Calculations on Ca4ZrN4 (calcium zirconium nitride) in P-1 with DFT-HSE06 yield a computed least direct gap of 2.25 eV and a computed band gap with spin-orbit coupling of 2.15 eV.

Calculations on Hg2ZnTe3 in Cc with r²SCAN+rVV10 yield a computed least direct gap of 0.21 eV and a computed band gap with spin-orbit coupling of 0.00 eV.

Calculations on BeRe2O8 (beryllium rhenium oxide) in P-4m2 (spin polarisation off) with DFT-r2SCAN yield a computed least direct gap of 4.64 eV.

With DFT-HSE06, we obtain for K2Sb4S7 in C2/c a computed least direct gap of 2.47 eV and a computed band gap with spin-orbit coupling of 2.25 eV.

With DFT-HSE06, we obtain for Ba3Zn5In2O11 (barium zinc indium oxide) in F-43m a computed least direct gap of 3.41 eV, a computed band gap with spin-orbit coupling of 3.40 eV, a density of 6.36 g/cm³ and an energy above competing phases of -6 meV/atom.

With DFT-HSE06, we obtain for SrZn(CO3)2 in R-3 a computed least direct gap of 6.81 eV and a computed band gap with spin-orbit coupling of 6.09 eV.

Calculations on Al6C3N2 in R-3m with r²SCANh yield a computed least direct gap of 1.33 eV, a density of 3.06 g/cm³ and an energy above competing phases of 105 meV/atom. As measured, it has a density of 3.076 g/cm³ (X-ray density, X-ray diffraction).

Calculations on Ba3Ta2O8 (barium tantalum oxide) in R-3m with DFT-HSE06 yield a computed least direct gap of 6.11 eV and a computed band gap with spin-orbit coupling of 6.06 eV.